Fe₂(PO₄)₃ in R3̄c was studied in r2SCAN+U, where its Fe 3d electron count per atom (filled states) equals 5.6, its occupied Fe 3d band center relative to the Fermi level equals -5.55 eV, its P 3p electron count per atom (filled states) equals 1.0, its occupied P 3p band center relative to the Fermi level equals -4.88 eV, its O 2p electron count per atom (filled states) equals 5.0 and its occupied O 2p band center relative to the Fermi level equals -2.91 eV.

Sr₂LaTe₃ in P3̄m1 was studied in r2SCAN+rVV10, where its La 5d electron count per atom (filled states) equals 2.2, its La 4f electron count per atom (filled states) equals 0.2, its occupied La 4f band center relative to the Fermi level equals -2.60 eV, its Te 5s electron count per atom (filled states) equals 1.7, its occupied Te 5s band center relative to the Fermi level equals -12.02 eV and its Te 5p electron count per atom (filled states) equals 5.0.

SrYGa₂ in P4/mmm was studied in r2SCAN, where its Y 4d electron count per atom (filled states) equals 2.1, its occupied Y 4d band center relative to the Fermi level equals -2.32 eV, its Ga 4s electron count per atom (filled states) equals 1.4, its occupied Ga 4s band center relative to the Fermi level equals -6.10 eV, its Ga 4p electron count per atom (filled states) equals 2.4 and its occupied Ga 4p band center relative to the Fermi level equals -1.74 eV.

Within r2SCAN, SrAu in P21/m is found to have an Au 5d electron count per atom (filled states) of 9.9 and an occupied Au 5d band center relative to the Fermi level of -4.70 eV.

Within r2SCAN+rVV10, Na₃LuAt₆ in C2 is found to have a Lu 5d electron count per atom (filled states) of 1.8, a Lu 5d-band center vs. VBM (occupied states) of -2.36 eV, a Lu 4f electron count per atom (filled states) of 14, a Lu 4f-band center vs. VBM (occupied states) of -4.67 eV, an At 6p electron count per atom (filled states) of 5.5 and an At 6p-band center vs. VBM (occupied states) of -1.28 eV.

Within r2SCAN+rVV10, C₅H₉Al₃FN₂O₁₂P₃ in P1̄ is found to have a C 2p electron count per atom (filled states) of 2.9, a C 2p-band center vs. VBM (occupied states) of -4.72 eV, a P 3p electron count per atom (filled states) of 1.1, a P 3p-band center vs. VBM (occupied states) of -5.50 eV, an O 2p electron count per atom (filled states) of 5.1 and an O 2p-band center vs. VBM (occupied states) of -3.08 eV.

Ba₃YAl₂O₈ in P2/c was studied in r2SCAN, where its Ba 5p electron count per atom (filled states) equals 5.9, its Ba 5p-band center vs. VBM (occupied states) equals -10.49 eV, its Y 4d electron count per atom (filled states) equals 1.3, its Y 4d-band center vs. VBM (occupied states) equals -2.12 eV, its Al 3p electron count per atom (filled states) equals 0.7 and its Al 3p-band center vs. VBM (occupied states) equals -2.40 eV.

Within r2SCAN, BaPdGe3 in Cmcm is found to have a Ba 5p electron count per atom (filled states) of 5.9, an occupied Ba 5p band center relative to the Fermi level of -13.56 eV, a Pd 4d electron count per atom (filled states) of 9.3, an occupied Pd 4d band center relative to the Fermi level of -3.58 eV, a Ge 4s electron count per atom (filled states) of 1.6 and an occupied Ge 4s band center relative to the Fermi level of -8.32 eV.

Within r2SCAN+U, Ag₂MnHCl₆ in Pnnm is found to have a Cl 3p electron count per atom (filled states) of 5.5 and a Cl 3p-band center vs. VBM (occupied states) of -2.81 eV.

Cs(NH₃)OH in P2₁/c was studied in r2SCAN+rVV10, where its Cs 5p electron count per atom (filled states) equals 5.9, its Cs 5p-band center vs. VBM (occupied states) equals -7.03 eV, its O 2p electron count per atom (filled states) equals 5.2, its O 2p-band center vs. VBM (occupied states) equals -1.12 eV, its N 2p electron count per atom (filled states) equals 4.4 and its N 2p-band center vs. VBM (occupied states) equals -4.04 eV.

Within r2SCAN, ScFe₂Pd₈ in C2/m is found to have a Sc 3d electron count per atom (filled states) of 1.7, an occupied Sc 3d band center relative to the Fermi level of -2.82 eV, a Fe 3d electron count per atom (filled states) of 6.4, an occupied Fe 3d band center relative to the Fermi level of -3.91 eV, a Pd 4d electron count per atom (filled states) of 9.3 and an occupied Pd 4d band center relative to the Fermi level of -3.00 eV.

VCr2C2 in Cmcm was studied in r2SCAN, where its V 3d electron count per atom (filled states) equals 3.8, its occupied V 3d band center relative to the Fermi level equals -3.32 eV, its Cr 3d electron count per atom (filled states) equals 5.0, its occupied Cr 3d band center relative to the Fermi level equals -2.88 eV, its C 2p electron count per atom (filled states) equals 3.4 and its occupied C 2p band center relative to the Fermi level equals -4.71 eV.